Simulation summary

TiTaNi2Al4 (Pmm2), -2% uniaxial strain along [001] | optPBE-vdW | volume: 14.6 Å³/atom
MgPd2In3 (P6/mmm) | PBEsol (remark: doubtful: two programs disagree under PBEsol) | lowest optical phonon at the zone centre (negative if imaginary): -58.20 cm⁻¹
KSrSb (P4/nmm) | PBEsol | shear modulus (Hill average): 5.96 GPa | Young's modulus (Hill average): 15.93 GPa | elastic constant C11: 30.03 GPa | elastic constant C12: 2.56 GPa | elastic constant C13: 13.40 GPa
CsAlC2O6 (R-3) | mBJ (remark: doubtful) | hole mass (harmonic mean over directions): 6.512 m_e
Sr2SiO4 (Fddd) | r2SCAN+D4 | static dielectric constant: 8.1
Al2AsSb (P4/nmm) | PET-OMat-S (machine-learned potential) (remark: doubtful: the cell is unstable against strain in DFT) | elastic constant C44: 13.38 GPa | Poisson's ratio (Hill average): 0.377 | longitudinal speed of sound in a polycrystal: 3.158 km/s | transverse speed of sound in a polycrystal: 1.401 km/s | elastic Debye temperature: 169.7 K
MgHfIrZn (F-43m) | HSE06 | density of states within about 0.2 eV of the Fermi level: 0.456 states/eV per atom | mean Fermi velocity: 5.860 10⁵ m/s | shear modulus (Hill average): 53.18 GPa | Young's modulus (Hill average): 141.8 GPa | elastic constant C11: 177.7 GPa | elastic constant C12: 124.0 GPa
Sr2AgGa (P4/mmm) | PBEsol (remark: doubtful) | density of states within about 0.2 eV of the Fermi level: 0.675 states/eV per atom | mean Fermi velocity: 4.158 10⁵ m/s
Ca3Ga2O6 (I4/mmm), at 6 GPa | AM05 | computed smallest direct gap: 2.791 eV
Cu2VTeS3 (Cm), (001) plane strained biaxially by -0.75% | r2SCAN+D3(BJ) | longest distance from Te to its first shell of neighbours: 2.548 Å | strain normal to the (001) plane: 0.808 %
Fr3LuF6 (I4/m) | HSE06+BSE (remark: doubtful) | binding energy of the lowest direct exciton: 1.835 eV | energy of the lowest bright exciton: 5.720 eV | refractive index at 589 nm with excitons: 1.559
gallium(III) sulfide (R-3c) | r2SCAN | lowest optical phonon at the zone centre (negative if imaginary): 74.08 cm⁻¹ | mean lattice thermal conductivity at 300 K: 2.845 W/(m K) | lattice thermal conductivity across the c axis at 300 K: 2.362 W/(m K) | lattice thermal conductivity along the c axis at 300 K: 3.812 W/(m K) | mean lattice thermal conductivity at 300 K with a single isotope of each element: 2.854 W/(m K)
NaCdPS4 (I-4) | mBJ | hole mass (harmonic mean over directions): 2.422 m_e
C15 LaNi2 (Fd-3m) | PBEsol+SOC | density of states within about 0.2 eV of the Fermi level: 0.595 states/eV per atom
Y4S3O4 (Amm2) | r2SCAN | volume: 16.9 Å³/atom
CdAlInGeSbAs3 (P1) | r2SCAN | volume: 26.9 Å³/atom